DFT results

* cotunnite HfO2 [Pnma], Au substituting for Hf, 1 in 8: PBEsol computed widest gap near the Fermi level 2.065 eV, computed gap between filled and empty levels 0.209 eV [observed: undoped HfO2 (monoclinic, P21/c): band gap 5.8 eV]